First-principles data

stannite copper cadmium germanium selenide was studied in HSE06, where its computed HOMO-LUMO gap equals 0.862 eV.

Within HSE06+D3(BJ), Sb on the Se site (site 2 of 4) in ordered In<sub>0.25</sub>Ga<sub>0.75</sub>Se in #25 (1 in 16) is found to have a computed HOMO-LUMO gap of 0.000 eV.

In on the Hg site (next to 3 S and 1 Se) in Hg<sub>3</sub>S<sub>2</sub>Se in #8 (1 in 18) was studied in r²SCAN, where its computed HOMO-LUMO gap equals 0.000 eV.

Se on the C site (site 4 of 4) in 8H-silicon carbide (3.12% Se) was studied in PBEsol, where its computed HOMO-LUMO gap equals 0.000 eV.